DFT results

Task: estimate the r2SCAN+rVV10 result for H2 adsorbed on a-HfO2 (6.7 OH/nm²) bearing O-Ru(EtCp)* formed by O-H* + Ru(EtCp)(NC4H4) → O-Ru(EtCp)* + C4H4NH (1.19 nm² supercell) (remark: one patch of a glass that a learned potential made).
Answer: shift in the slab cell's dipole moment caused by adsorption (positive end towards vacuum counted as positive) 0.09 e Å and zero-point vibrational energy correction to E_ads 0.08 eV

Task: estimate the ωB97M-V//r2SCAN+rVV10 result for (1,3-cyclohexadiene)(methylcyclopentadienyl)iridium adsorbed on a-Si3N4 slab terminated by NH2 (4.3 nm⁻²) and NH (4.3 nm⁻²) (1.16 nm² supercell) (remark: not checked against measurements; one patch of a glass that a learned potential made; the slab has a lower form).
Answer: ΔE_ads for the molecularly adsorbed state (negative = stable) -1.07 eV